Computed values

Crystal; Space group; Case; Functional; Computed bandgap [eV]
CCo₂RuSc; P4/mmm; (001) biaxial strain, ε = +2%; PBEsol+DMFT; 0.00